Calculated properties

Crystal  Symmetry  System  Method  Remark  Result
Sr3In3SnGe2H3  R3  -  SCAN+rVV10  doubtful  conduction-band effective mass 0.24 mₑ
LiSrAs  Pnma  (0 1 0) surface, 4.5 Å thick film  PBEsol+D3  -  VBM depth below vacuum 2.65 eV
zinc-blende SiGe  F-43m  Na substituting for Si, 1 in 27  HSE06 hybrid DFT  doubtful: it includes the strain energy of another functional's geometry  substitution energy E$_{sub}$ 3.19 eV
LiCdHgGaTe4  I-4  -  PBEsol+D3(BJ)  -  directional harmonic mean hole mass ⟨1/m$_h$*⟩⁻¹ 0.217 mₑ; isotropic shear modulus μ (Hill approximation) 12.92 GPa; isotropic Young's modulus in the Voigt–Reuss–Hill (VRH) scheme 35.02 GPa; highest phonon frequency at q = 0 for the cell used in the calculation 353.4 cm-1; E$_{mix}$ (ref. LiHg$_2$GaTe$_4$ and LiCd$_2$GaTe$_4$, both I-42m) 1.061 meV atom⁻¹; ν$_{VRH}$ 0.356
IrCo2Cu2Al5  C2/m  Si substituting for Al (next to 3 Al, 3 Co, 3 Cu and 2 Ir), 1 in 15  SG4  -  substitution energy E$_{sub}$ -0.37 eV
IrCo$_5$Al$_2$  Amm2  neutral Co$_{Al}$ center (site 1 of 2), supercell of 32 atoms  r2SCAN meta-GGA  -  electronic density of states near the Fermi level (within about 0.4 eV) 0.827 states/eV per atom; degree of spin polarisation around E$_F$ -65.76 %; net spin magnetization integrated over the cell 36.45 μ_B; maximum local spin moment 1.909 μ_B
NiCu$_3$  R-3m  (11-20) surface, 3.7 Å thick film  DFT (PBEsol)  -  WF 4.58 eV
Ag$_3$In  P6$_3$/mmc  (10-10) surface, 10.2 Å thick film  WC  doubtful: it includes the strain energy of another functional's geometry  γ$_{surf}$ 0.84 J/m2